Calculated properties

| formula | space group | system | functional | remark | result |
|---|---|---|---|---|---|
| delta-WN | - | chromium on the tungsten site, 1 in every 18 substituted | DFT (r2SCAN) | - | a 2.853 Å; cell parameter along the c axis 2.877 Å; relative variation of the volume per atom -0.426 % |
| Ni₆Zn₂Ge | - | (101̄0) surface slab, approximately 12 Å thick, indexed in the unit cell of the ordered structure | DFT (PBEsol) | - | a 2.562 Å; b 6.760 Å; avg. NN distance rNN 2.395 Å; thickness d from the bottommost to the topmost atom 9.903 Å |
| Rh₂PtIn | P4/mmm | - | DFT (r2SCAN) | - | a 4.027 Å; cell parameter along the c axis 3.810 Å |
| Mg₂TiGa | P4/mmm | - | DFT (r2SCAN) | - | a 4.054 Å; cell parameter along the c axis 4.328 Å |
| SrLa₂Ag | P4mm | barium on the strontium site, 1 in every 8 substituted | DFT (r2SCAN) | - | a 3.848 Å; cell parameter along the c axis 9.574 Å; average distance from the dopant site to its 13 nearest neighbors 3.852 Å; relative variation of the volume per atom 0.627 % |
| Hf₄Co₇Ge₆ | Im3̄m | nickel on the cobalt site (6-fold site), 1 in every 14 substituted | DFT (r2SCAN) | - | a 7.791 Å; average distance from the dopant site to its 6 nearest neighbors 2.500 Å; relative variation of the volume per atom 0.437 % |
| Zr₂Cr₃Si | P6₃/mmc | - | DFT (r2SCAN) | - | a 4.964 Å; cell parameter along the c axis 8.375 Å |
| Cd2HgTe3 | C2 | - | DFT (PBEsol) | - | a 7.864 Å; b 4.489 Å; cell parameter along the c axis 10.28 Å; β (conventional cell) 93.19 degrees |
| RuNiGe₄ | I4/mcm | gallium on the germanium site, 12.5% Ga-doped | DFT (r2SCAN) | - | a 5.884 Å; cell parameter along the c axis 10.43 Å; average distance from the dopant site to its 6 nearest neighbors 2.588 Å; relative variation of the volume per atom 0.173 % |
| Ba₃Sc₂ZrO₉ | P3̄m1 | titanium on the scandium site, 1 in every 4 substituted | DFT (r2SCAN) | - | a 5.874 Å; cell parameter along the c axis 7.223 Å; average distance from the dopant site to its 6 nearest neighbors 1.984 Å; relative variation of the volume per atom -2.150 % |
| RuNi4 | Immm | - | DFT (r2SCAN) | - | a 2.523 Å; b 3.542 Å; cell parameter along the c axis 12.43 Å; crystallographic density Dx 10.04 g/cm3; avg. NN distance rNN 2.456 Å; minimum nearest-neighbour distance 2.446 Å |
| Cd₆HgSeTe₆ | R3m | - | hybrid DFT (HSE06) | - | a 4.602 Å; cell parameter along the c axis 78.79 Å |
| Fe7Ni | P4/mmm | Pt substituting for Fe (site 2 of 3), 1 in 28 | DFT (PBEsol) | doubtful | a 4.918 Å; cell parameter along the c axis 3.469 Å; average distance from the dopant site to its 12 nearest neighbors 2.520 Å; relative variation of the volume per atom 2.094 % |
| Zr3Se4Te2 | C2/m | - | r²SCAN+D3(BJ) | - | a 19.99 Å; b 3.857 Å; cell parameter along the c axis 6.453 Å; crystallographic density Dx 5.639 g/cm3; avg. NN distance rNN 2.725 Å; β (conventional cell) 90.44 degrees |
| Nb₈Ge | Fmmm | - | DFT (r2SCAN) | - | a 4.639 Å; b 9.814 Å; cell parameter along the c axis 13.99 Å |
| TaNbN2 | P-3m1 | O substituting for N (next to 6 Ta), 16.7% O | DFT (r2SCAN) | - | a 2.900 Å; cell parameter along the c axis 17.86 Å; average distance from the dopant site to its 6 nearest neighbors 2.313 Å; relative variation of the volume per atom 0.223 % |